SiH3N(CH3)2 adsorbed on Si-terminated PtSi(011) (axes b < a < c) precovered with 3.8 CH3 per nm² (1.58 nm² cell) was studied in rev-vdW-DF2, where its Bader charge on the adsorbate (net) equals -0.04 e, its change in surface work function after adsorption equals -0.66 eV and its highest harmonic wavenumber of the adsorbate equals 3061 cm⁻¹.
Within HSE06 on r2SCAN geometries, an O atom (bonded to 3 Ga and 1 Zn; 2.91 Å from the defect) at an O vacancy holding one H (charge +1; as H on metal; the missing O was bonded to 2 Ga and 1 Zn; nearest metals Ga at 1.7 Å, Zn at 2.0 Å, Ga at 2.5 Å, Zn at 2.9 Å and Ga at 3.1 Å) in amorphous gallium-zinc oxide (2:1 Ga:Zn) (remark: such values missed their lab check; a learned potential made the glass; includes a lasting rearrangement of the glass) is found to have an oxygen-17 quadrupolar coupling C_Q of -3.59 MHz.
Within RPBE//rev-vdW-DF2, the reaction RhCp(CO)2* → Rh(cyclo[CCHCHCHCH])(CO)2* + H* on Rh(100) (remark: this method puts whole depositions too far uphill; an adsorbate's ring lies on the surface, and has nearly left its metal) is found to have a surface reaction energy ΔE, each adsorbate in its own cell of -0.64 eV.
Within LDA on r2SCAN+rVV10 geometries, a shorted capacitor of polar (Pca21) Hf0.5Zr0.5O2 (001) on Ti-ended TiN(111) and under Al(111) (8 cation planes thick, ordered alloy, rock-salt TiN and fcc Al strained to fit the film, abrupt single-domain model, polarization counted from cubic fluorite, polarized toward the top interface) (remark: not checked against measurements; the top electrode is strained by up to 6.9%; an electrode reconstructed) is found to have an internal electric field along the film normal (positive along the polarization) of 3.5 MV/cm.
Within PBEsol on r2SCAN geometries, Mg at an interstitial site in tantalum hemicarbide (P-3m1) (remark: not checked against measurements) is found to have a Mg defect formation energy (reference: elemental bulk Mg) of 6.94 eV.
An O atom (bonded to 1 In and 3 Zn; to 2 In and 2 Zn without the defect; 3.61 Å from the defect) at an O vacancy (charge +2; the missing O was bonded to 1 In and 3 Zn; nearest metals Zn at 1.9 Å, Zn at 2.4 Å, Zn at 2.4 Å, In at 2.6 Å and Zn at 3.1 Å) in amorphous InGaZnO_x (In/Ga/Zn molar ratio 2/1/2) was studied in DFT (r2SCAN) (remark: not checked against measurements; a learned potential made the glass; without the cell's charged background, about 0.2 eV higher per unit of positive charge; with the core hole its sign may differ), where its initial-state O 1s core-level binding energy shift relative to the O average in the defect-free film equals -0.18 eV and its initial-state ΔBE(O 1s) vs. the same atom without the defect equals -0.40 eV.
the reaction ZrBr4* + SiH3* → ZrBr3* + SiH3Br* on Si-terminated ZrSi2(021) (axes c < a < b) was studied in r2SCAN+rVV10//rev-vdW-DF2 (remark: the same calculation in rev-vdW-DF2 missed its lab check; the saddle is only one stage's, and another may be higher; a lower path, on which other bonds change too, may exist; the barrier may be too low, as DFT didn't follow the whole path; DFT didn't follow the whole path), where its reaction barrier referenced to the separately adsorbed reactants equals 1.66 eV.
Within DFT-PBEsol, diffusion of the pair of substitutional In and a vacancy on Ni sites along the Σ5 (310)[001] symmetric tilt grain boundary in CsCl-type NiAl (remark: not checked against measurements) is found to have an E_segr vs the same defect in bulk NiAl (<0 = bound) of -2.61 eV.
The band of the symmetric Si-N stretch of NH bonded to two Si (mixed with the motion of the slab's own bonds; bend of SiH bonded to two Cl and N; one mode per cell) at the reacting site after the step N-H* + SiHCl3 → N-SiHCl2* + HCl on β-Si3N4(0001) with 6.0 NH2 and 6.0 NH per nm² (1.5 nm² cell) was studied in DFT-PBEsol (remark: not checked against measurements; the product may have lower forms; less sure, as it couples to atoms that were held), where its out-of-plane IR intensity per cell equals 2.8 km/mol.
Within r2SCAN on HSE06 geometries, a Ti atom occupying a Ga lattice site next to a C atom occupying an O lattice site in beta-gallium oxide (charge 0, spin 1/2, on the Ga site with 6 O at a mean 2.00 Å and the O site with 3 Ga at a mean 1.87 Å, about Cs symmetry, nucleus: O with 2 Ga at 1.85 to 2.00 Å and 1 Ti at 1.92 Å, 2.89 Å from the atom with the most spin, mean of 2 alike) (remark: this charge is never the stable one; in a test radical the isotropic part was over 25% off the all-electron value) is found to have a ¹⁷O hyperfine coupling (A_xx + A_yy + A_zz)/3 of -2.51 MHz and an axial component of the ¹⁷O hyperfine tensor, (A∥ − A_iso)/2 of -3.70 MHz.
Within hybrid DFT (HSE06), a Sn substitutional next to an Al substitutional in diamond (carbon) (charge 0, spin 1/2, about Cs symmetry, nucleus: C with 4 C at 1.50 to 1.62 Å and 1 Al at 2.11 Å, 2.98 Å from the atom with the most spin, mean of 2 alike) is found to have a ¹³C Fermi contact term a of -14.8 MHz, an anisotropic ¹³C HFC A_aniso (A∥ = A_iso + 2A_aniso) of 1.16 MHz, a site spin magnetisation (Voronoi-cell integration) of 0.001 electrons, a local s-channel spin population (PAW-sphere projection) of -0.002 electrons and a p contribution to the site's PAW-sphere spin magnetisation of -0.007 electrons.
In_Hf near the a-HfO2/a-InGa3Zn2O8 interface (1.4 Å into the amorphous HfO2 from interface 2, at a site bonded to 6 O) was studied in hybrid DFT (HSE06) (remark: one site in one model; involves a charge at which the stack's own anions bond to each other; not converged with the cell's size; this method missed its lab check), where its defect effective U parameter centered on charge state 0 equals -0.43 eV.
Within rev-vdW-DF2, Sc in place of one Ni atom 4.0 Å below the ferromagnetic Ni(111) surface (remark: this method missed its lab check on pure metals) is found to have a Sc-for-Ni substitutional energy E_subst (reference states: pure solid Sc, pure ferromagnetic solid Ni) of -1.03 eV.
Within PBE0-D3(BJ)/SMD//B3LYP-D4 with no outer waters, the reaction [Ba(H2O)9]²⁺ + F⁻ ⇌ [BaF(H2O)7]⁺ + 2 H2O in aqueous solution (remark: the same calculation in ωB97M-V/SMD missed its lab check; the method's mean absolute error on like measurements is 10.0 log units) is found to have a log₁₀ K_bind (25 °C) of 9.1.
Within DFT (r2SCAN), ruthenium monosilicide (Pm-3m) (under a constant hydrostatic tension of 2 GPa, in tension along [111], other stresses relaxed, stress and strain counted from the hydrostatic state) (remark: past the first instability in r2SCAN) is found to have a volumetric strain at a tensile strain of 7.5% of 2.7 %, a volumetric strain at a tensile strain of 10% of 3.8 %, a volumetric strain at a tensile strain of 12.5% of 4.9 %, a volumetric strain at a tensile strain of 15% of 6.0 %, a volumetric strain at a tensile strain of 17.5% of 7.0 % and a volumetric strain at a tensile strain of 20% of 8.0 %.
the elementary step Si3H8(ads) + I(ads) → SiH3SiH2SiH2(ads) + HI(ads) on Si-terminated NbSi2(10-12) at a precoverage of 5.2 I nm⁻² (1.53 nm² cell) was studied in harmonic transition-state theory on optB88-vdW//rev-vdW-DF2 (remark: the same calculation in rev-vdW-DF2 missed its lab check on clean surfaces' barriers; an adsorbed state may be short-lived; the barrier may be too high, as the path starts above the reactants' lowest state; the surface itself rearranges), where its base-10 logarithm of the per-site forward rate constant in s⁻¹ at 200 °C and unit coverages equals -8.6, its base-10 logarithm of the per-site forward rate constant in s⁻¹ at 300 °C and unit coverages equals -5.0 and its base-10 logarithm of the per-site forward rate constant in s⁻¹ at 400 °C and unit coverages equals -2.5.
Within LAK on r2SCAN geometries, an O atom (bonded to 1 Ga and 3 Zn; 3.60 Å from the defect) at an O vacancy holding two H (charge +2; as one H on metal and a hydroxyl; the missing O was bonded to 2 Ga and 1 Zn; nearest metals Zn at 1.7 Å, Ga at 1.8 Å, Ga at 3.0 Å, Ga at 3.1 Å and Ga at 3.6 Å) in amorphous gallium-zinc oxide (1:1 Ga:Zn) (remark: such values missed their lab check; a learned potential made the glass; includes a lasting rearrangement of the glass) is found to have an oxygen-17 quadrupolar coupling C_Q of -3.24 MHz.
F on O's site next to a vacancy of O in cubic Sc2O3 (Ia-3) (charge -3, atom: F with 4 Sc at 2.15 to 2.53 Å and 5 O at 2.69 to 2.78 Å, part of the defect) was studied in HSE06 ΔSCF on r2SCAN geometries (remark: such values missed their lab check, which had only other elements), where its F 1s binding energy minus that of fluorine substituting for oxygen in charge state +1 equals -1.58 eV.
Within optB88-vdW//rev-vdW-DF2, MoCl* on Si-terminated Mo3Si(110) precovered with 5.9 Si*/nm² (1.35 nm² cell) (remark: the same calculation in rev-vdW-DF2 missed its lab check on clean surfaces) is found to have a reaction energy of formation from solid molybdenum, gaseous HCl and gaseous H2 of -0.62 eV and a change in adsorption energy relative to the clean surface (positive = weaker binding) of 0.23 eV.
Within DFT-PBEsol, the band of the umbrella of CH3 bonded to Si (3 modes per cell) at the reacting site after the step O-H* + SiMe3(NMe2) → O-SiMe3* + HNMe2 on α-cristobalite SiO2(101) with 4.9 single silanols per nm² (1.6 nm² cell) (remark: not checked against measurements; the product may have lower forms; rough, from few k-points) is found to have an infrared band strength per cell, summed over the two in-plane axes of 120 km/mol.
A C atom (bonded to 3 H and O; one of 3 alike) of intact adsorbed Si(nPr)(OMe)3 on clean TiN(100) surface (coverage 0.56 per nm²) was studied in r2SCAN ΔSCF on r2SCAN+rVV10 geometries (remark: not checked against measurements; the hole is probably overscreened in this small cell), where its core-level C 1s binding-energy shift (relative to C bonded to 3 H and O in gaseous Si(nPr)(OMe)3, a mean over 3 such atoms, after adding the adsorbate-free surface's work function) equals -1.87 eV and its final-state (screening) part of the C 1s shift (relative to C bonded to 3 H and O in gaseous Si(nPr)(OMe)3, a mean over 3 such atoms, after adding the adsorbate-free surface's work function) equals -2.09 eV.
Within DFT-PBEsol, the 8-formula-unit perovskite BaTiO3 cell containing 2 Gd in place of Ba and 1 vacant Ba site (lowest arrangement found, stress-free, space group P4mm, pseudocubic axes a ≤ b ≤ c, single domain at 0 K and fixed strain) (remark: the same calculation in r2SCAN+rVV10 missed its lab check; functionals give different forms of the perovskite cell; the cell is polar, so this may be a frozen ferroelectric's response) is found to have a b-axis relative permittivity between −1 and +1 MV/cm of 57.8, a P_ind along b at 1 MV/cm of 5.03 μC/cm2 and a volumetric capacitive energy density at 1 MV cm⁻¹ along b of 2.50 J/cm³.
the reaction Ni(PF3)4* → Ni(PF3)3* + PF3* on Ni/Si-terminated NiSi(111) precovered with 2.6 N(CH3)2 per nm² (1.54 nm² cell) was studied in r2SCAN+rVV10//rev-vdW-DF2 (remark: the same calculation in rev-vdW-DF2 missed its lab check on clean surfaces' barriers; no saddle was found on the path), where its maximum energy along the proposed reaction path, relative to the adsorbed reactant equals 1.33 eV and its maximum energy along the proposed reaction path, relative to the gas-phase reactant equals 0.75 eV.
interstitial H in amorphous In-Sn-O with an In/Sn atomic ratio of 1/1 (charge -1, as a hydroxyl whose O is bonded to In at 2.19 Å, Sn at 2.26 Å, In at 2.29 Å, with the next O 1.63 Å from H) was studied in DFT (r2SCAN) (remark: a learned potential made the glass; this method's wavenumbers just missed their lab check), where its O-H stretching vibration wavenumber without anharmonic correction equals 2940 cm⁻¹, its O–H bond distance equals 1.005 Å and its Bader net charge on hydrogen equals 0.62 e.
Na adatom on freestanding perfect graphene, biaxially stretched by 2% was studied in HSE06+rVV10 on r2SCAN+rVV10 geometries (remark: not checked against measurements), where its energy barrier for passing through the monolayer from the landing site equals 13.66 eV.
Within PBE0-D3(BJ) on r2SCAN+rVV10 geometries, one He atom in BSG oxide with a 4:15 B-to-Si atomic ratio (simulation cell Si30B8O72) (at one cell's bottleneck, in a ring of 8 Si, 2 B and 10 O atoms, centred 2.48 Å from the nearest atom of the undisturbed glass, closest contact He to O 2.55 Å) (remark: not checked against measurements; the glass is a bond-switching model) is found to have an E_a for permeation (highest transition state on the easiest route through the glass vs. the free gas) of 0.07 eV and an E_TS − E_min for diffusion (TS: highest point of the easiest path through the glass, min: lowest-energy site) of 0.12 eV.
the gas-phase dissociative ionization e⁻ + Co(CO)(NO)(PMe3) → Co(CO)(PMe3) + NO⁺ + 2 e⁻ was studied in ωB97M-V//ωB97X-D3(BJ) (remark: not checked against measurements; far from the other functionals; spin-contaminated), where its thermodynamic threshold (T = 0 K) equals 11.09 eV.
Within r2SCAN+rVV10, initially bare α-Al2O3(0001), after replacing 10.2 O per nm² by S (1.37 nm² cell) (remark: a rebuilt layer, which a real surface needn't reach) is found to have a number of cleaved back bonds in the supercell of 8.
Within DFT (r2SCAN), Pd diffusing by the vacancy mechanism in zirconium nitride (Fm-3m) (on N's site, paired with a vacancy of N) (remark: not checked against measurements) is found to have an impurity–vacancy binding energy (positive if attractive) of 0.03 eV.
An O atom (bonded to 2 In and 2 Zn at 2.00 to 2.20 Å) in amorphous indium-zinc oxide (1:1 In:Zn) (defect-free, quenched sample 7) was studied in HSE06 on r2SCAN geometries (remark: such values missed their lab check; a learned potential made the glass), where its oxygen-17 quadrupolar coupling C_Q equals -1.10 MHz.
Within DFT (r2SCAN), a Zn atom (bonded to 5 O at 1.98 to 2.29 Å) in amorphous In-Ga-Zn oxide (In:Ga:Zn = 3:2:1) (defect-free, quenched sample 5) (remark: such values missed their lab check; a learned potential made the glass) is found to have a ⁶⁷Zn C_Q of -12.2 MHz and an asymmetry η_Q of the quadrupole coupling tensor of 0.75.
Within DFT (r2SCAN), the (10-10) molybdenum monocarbide surface (P-6m2) (WC-type structure, 17.7 Å slab, with a stepped cut in a cell of 5.64 × 5.82 Å, on one of the slab's two faces, for the Mo atom 0.68 Å below the outermost atom) is found to have a Bader effective charge Q of 1.19 e and a nearest Mo–C separation of 2.087 Å.